| formula | symmetry | case | theory | remark | transverse orbital magnetoresistance Δρ/ρ (averaged over three axes, with field times mean free path at 100 T nm) [%] | transverse orbital magnetoresistance Δρ/ρ (averaged over three axes, with field times mean free path at 1000 T nm) [%] | longitudinal orbital magnetoresistance Δρ/ρ (averaged over three axes, with field times mean free path at 100 T nm) [%] | longitudinal orbital magnetoresistance Δρ/ρ (averaged over three axes, with field times mean free path at 1000 T nm) [%] |
|---|---|---|---|---|---|---|---|---|
| BaCdGe | P63/mmc | r2SCAN structure | PBEsol + Boltzmann transport with a constant mean free path | not checked against measurements | 2.1 | 100 | 0.13 | 2.7 |
| Ba3Hg10In | Immm | r2SCAN structure, axes a < b < c | LAK + Boltzmann transport with a constant mean free path | not checked against measurements | 6.0 | 130 | 3.3 | 40 |
| Heusler YAg2In | - | r2SCAN structure | r²SCAN + SOC + Boltzmann transport with a constant mean free path | not checked against measurements | 1.4 | 52 | 0.73 | 17 |
| CaRhIn | Pnma | r2SCAN structure, axes b < a < c | r²SCAN + SOC + Boltzmann transport with a constant mean free path | not checked against measurements | 4.1 | 72 | 1.4 | 21 |
| Ta5Ga3 | I4/mcm | r2SCAN structure | r²SCAN + SOC + Boltzmann transport with a constant mean free path | not checked against measurements | 2.6 | 66 | 1.2 | 25 |
| WPt2 | Immm | r2SCAN structure, axes a < b < c | PBEsol + Boltzmann transport with a constant mean free path | not checked against measurements | 0.62 | 25 | 0.34 | 12 |
| ZrTiTe4 | P2/m | r2SCAN structure, axes b < c < a | HSE06 + Boltzmann transport with a constant mean free path | not checked against measurements; without dispersion, so weakly bound layers or chains may lie too far apart | 4.8 | 120 | 2.2 | 23 |
| NiAs-type ScTe | P63/mmc | r2SCAN structure | LAK + Boltzmann transport with a constant mean free path | not checked against measurements; without dispersion, so weakly bound layers or chains may lie too far apart | 0.69 | 23 | 0.30 | 10 |
| ZrNiP2 | P4/nmm | r2SCAN structure | LAK + Boltzmann transport with a constant mean free path | not checked against measurements | 2.8 | 75 | 1.7 | 21 |
| SrPb3 | Pm-3m | r2SCAN structure | HSE06 + Boltzmann transport with a constant mean free path | not checked against measurements; the lattice has imaginary phonons at 295 K in one or more functionals | 7.4 | 150 | 2.5 | 22 |
| TaMo2B2 | P4/mbm | r2SCAN structure | LAK + Boltzmann transport with a constant mean free path | not checked against measurements | 1.5 | 29 | 0.70 | 13 |
| LiCaPb | P-6m2 | r2SCAN structure | HSE06 + Boltzmann transport with a constant mean free path | not checked against measurements | 1.4 | 37 | 0.32 | 3.8 |